Calculated properties

h-boron nitride (P6_3/mmc, No. 194), magnesium-carbon pair (Mg(B)–C(N)), at the measured lattice, charge +1, spin 1/2, about Cs symmetry, nucleus: B with 2 N at 1.42 to 1.45 Å and 1 C at 1.49 Å, 2.93 Å from the atom with the most spin, mean of 2 alike / HSE06 hybrid DFT / nuclear quadrupole coupling constant of ¹¹B 3.81 MHz / asymmetry parameter η 0.20 / site spin magnetisation (Voronoi-cell integration) -0.003 electrons / integrated s spin density inside the atomic PAW sphere 0.002 electrons / p-orbital spin population in the atom's PAW sphere 0.005 electrons